Calculated properties

a single Zn adatom on one layer of pseudomorphic Zn on Cu(111) by transition-state theory on r2SCAN+rVV10 (remark: not checked against measurements; the added element's arrangement is assumed; only a scale, as the barrier is under 3 kT) -> hopping rate per path in the easiest direction at 25 °C 4.7e+11 s⁻¹, hopping rate per path in the easiest direction at 100 °C 5.7e+11 s⁻¹, hopping rate per path in the easiest direction at 250 °C 7.1e+11 s⁻¹, hopping rate per path in the easiest direction at 400 °C 7.9e+11 s⁻¹
Rh adatom (single) on Rh(111), top layer Rh_3Zn in composition by transition-state theory on PBEsol (remark: not checked against measurements; the added element's arrangement is assumed) -> hopping rate per path in the easiest direction at 25 °C 440000 s⁻¹, hopping rate per path in the easiest direction at 100 °C 9.7e+06 s⁻¹, hopping rate per path in the easiest direction at 250 °C 3.3e+08 s⁻¹, hopping rate per path in the easiest direction at 400 °C 2.3e+09 s⁻¹
isolated Ir adatom on strained Co(0001) (in-plane ε_xx = ε_yy = −3%) by transition-state theory on r2SCAN+rVV10 with RPBE's prefactor (remark: not checked against measurements; only a scale, as the barrier is under 3 kT) -> hopping rate per path in the easiest direction at 25 °C 1.4e+12 s⁻¹, hopping rate per path in the easiest direction at 100 °C 1.4e+12 s⁻¹, hopping rate per path in the easiest direction at 250 °C 1.5e+12 s⁻¹, hopping rate per path in the easiest direction at 400 °C 1.6e+12 s⁻¹
single Cu adatom on the Ru_0.75Zr_0.25 top layer of Ru(0001) by transition-state theory on RPBE with r2SCAN+rVV10's prefactor (remark: not checked against measurements; the added element's arrangement is assumed) -> hopping rate per path in the easiest direction at 25 °C 1600 s⁻¹, hopping rate per path in the easiest direction at 100 °C 130000 s⁻¹, hopping rate per path in the easiest direction at 250 °C 1.8e+07 s⁻¹, hopping rate per path in the easiest direction at 400 °C 2.8e+08 s⁻¹
isolated P atom adsorbed on the bare Ta termination of θ-TaN(0001) by transition-state theory on rev-vdW-DF2 (remark: the same calculation in r2SCAN+rVV10 missed its lab check on barriers) -> hopping rate per path in the easiest direction at 25 °C 1.8 s⁻¹, hopping rate per path in the easiest direction at 100 °C 570 s⁻¹, hopping rate per path in the easiest direction at 250 °C 410000 s⁻¹, hopping rate per path in the easiest direction at 400 °C 1.6e+07 s⁻¹
a single Ir adatom on Ir(111) under 3% of biaxial compression by transition-state theory on PBEsol with r2SCAN+rVV10's prefactor (remark: not checked against measurements) -> hopping rate per path in the easiest direction at 25 °C 3.3e+06 s⁻¹, hopping rate per path in the easiest direction at 100 °C 4.8e+07 s⁻¹, hopping rate per path in the easiest direction at 250 °C 1e+09 s⁻¹, hopping rate per path in the easiest direction at 400 °C 5.5e+09 s⁻¹
O monomer on Ta(110) by transition-state theory on r2SCAN+rVV10 (remark: this method missed its lab check on barriers) -> hopping rate per path in the easiest direction at 25 °C 630 s⁻¹, hopping rate per path in the easiest direction at 100 °C 67000 s⁻¹, hopping rate per path in the easiest direction at 250 °C 1.3e+07 s⁻¹, hopping rate per path in the easiest direction at 400 °C 2.5e+08 s⁻¹
single Mo adatom on the W_0.75Pd_0.25 top layer of W(110) by transition-state theory on RPBE with r2SCAN+rVV10's prefactor (remark: not checked against measurements; the added element's arrangement is assumed) -> hopping rate per path in the easiest direction at 25 °C 6.7e-11 s⁻¹, hopping rate per path in the easiest direction at 100 °C 2.5e-06 s⁻¹, hopping rate per path in the easiest direction at 250 °C 0.39 s⁻¹, hopping rate per path in the easiest direction at 400 °C 300 s⁻¹
single Nb adatom on 1 ML pseudomorphic Nb/Mo(110) by transition-state theory on RPBE with r2SCAN+rVV10's prefactor (remark: not checked against measurements; the added element's arrangement is assumed) -> hopping rate per path in the easiest direction at 25 °C 7.5e+07 s⁻¹, hopping rate per path in the easiest direction at 100 °C 5.7e+08 s⁻¹, hopping rate per path in the easiest direction at 250 °C 5.8e+09 s⁻¹, hopping rate per path in the easiest direction at 400 °C 2.1e+10 s⁻¹
individual Mg atom on an uncovered MgO(100) substrate by transition-state theory on PBEsol with r2SCAN+rVV10's prefactor (remark: the same calculation in r2SCAN+rVV10 missed its lab check on barriers) -> hopping rate per path in the easiest direction at 25 °C 8.9e+08 s⁻¹, hopping rate per path in the easiest direction at 100 °C 6.9e+09 s⁻¹, hopping rate per path in the easiest direction at 250 °C 7.2e+10 s⁻¹, hopping rate per path in the easiest direction at 400 °C 2.6e+11 s⁻¹
individual Cu atom on an uncovered GaN(10-10) substrate by transition-state theory on r2SCAN+rVV10 (remark: this method missed its lab check on barriers; a lower route may have been missed) -> hopping rate per path in the easiest direction at 25 °C 6.5 s⁻¹, hopping rate per path in the easiest direction at 100 °C 1600 s⁻¹, hopping rate per path in the easiest direction at 250 °C 890000 s⁻¹, hopping rate per path in the easiest direction at 400 °C 2.9e+07 s⁻¹
single Mo adatom on bare CoSi2(111), ending in a Si-Co-Si trilayer by transition-state theory on RPBE with r2SCAN+rVV10's prefactor (remark: the same calculation in r2SCAN+rVV10 missed its lab check on barriers) -> hopping rate per path in the easiest direction at 25 °C 1.9e-28 s⁻¹, hopping rate per path in the easiest direction at 100 °C 3e-20 s⁻¹, hopping rate per path in the easiest direction at 250 °C 6.9e-11 s⁻¹, hopping rate per path in the easiest direction at 400 °C 1.1e-05 s⁻¹